Simulation summary

[r²SCAN-L] TiIr (#63): average DOS within approximately ±0.4 eV of the Fermi level = 0.785 states/eV per atom
[HISS] Ba5Ag3 (Fmmm), neutral He interstitial, 32-atom cell: average DOS within approximately ±0.4 eV of the Fermi level = 0.770 states/eV per atom